Simulation summary

In2GaSe3 (P1) by PET-MAD-S 1.6+D3(BJ) (machine-learned potential) => VRH shear modulus G 16.97 GPa, VRH Young's modulus 42.94 GPa, VRH Poisson's ratio 0.266
ordered Ge1.5Si1.5N4 (R3) by MACE-MPA-0+D3(BJ) (machine-learned potential) => VRH shear modulus G 119.0 GPa, VRH Young's modulus 303.2 GPa, elastic constant C11 410.1 GPa, elastic constant C12 145.0 GPa, elastic constant C13 115.9 GPa, elastic constant C33 444.0 GPa
In2Ga4P3As3 (Cm) by PET-OMAD-S (machine-learned potential) => VRH shear modulus G 35.09 GPa, VRH Young's modulus 89.36 GPa, highest zone-center phonon frequency of the computed cell 346.3 1/cm, energy relative to the composition-weighted average of In2PAs and Ga2PAs in their Cm forms 13.96 meV atom⁻¹, VRH Poisson's ratio 0.273, Vickers hardness (empirical model) 5.299 GPa
TiSnO4 (I-4m2) by PBE => VRH shear modulus G 45.57 GPa, VRH Young's modulus 125.2 GPa, energy relative to the composition-weighted average of SnO2 and TiO2 in their I41/amd forms 36.51 meV atom⁻¹, VRH Poisson's ratio 0.373, polycrystalline longitudinal elastic wave velocity v_l 6.784 km/s, transverse acoustic velocity v_T in polycrystalline form 3.051 km/s
ordered Ga0.5Al0.5InO3 (Cm) by MACE-MPA-0 (machine-learned potential) => VRH shear modulus G 40.38 GPa, VRH Young's modulus 110.9 GPa, highest zone-center phonon frequency of the computed cell 723.1 1/cm, VRH Poisson's ratio 0.373, polycrystalline longitudinal elastic wave velocity v_l 5.842 km/s, transverse acoustic velocity v_T in polycrystalline form 2.630 km/s
Hg2Zn4Se5Te (P3m1) by SevenNet-0+D3(BJ) (machine-learned potential) => VRH shear modulus G 11.40 GPa, VRH Young's modulus 31.94 GPa, elastic constant C11 65.97 GPa, elastic constant C12 46.89 GPa, elastic constant C13 41.61 GPa, elastic constant C33 92.30 GPa
ordered HfGe0.5Si0.5O4 (I-4) by PBEsol => VRH shear modulus G 100.7 GPa, VRH Young's modulus 265.1 GPa, elastic constant C11 431.1 GPa, elastic constant C12 193.6 GPa, elastic constant C13 148.7 GPa, elastic constant C33 345.7 GPa
MgZr2O5 (Cmcm) by rigid-ion Morse (force field) => VRH shear modulus G 68.69 GPa, VRH Young's modulus 180.5 GPa